formula & system & theory & metastable (2-/3-) level relative to the valence band maximum [eV] \\
\hline
baddeleyite (zirconium dioxide) & strontium–aluminum defect pair (Sr_Zr–Al_Zr) & r2SCAN & 1.23 \\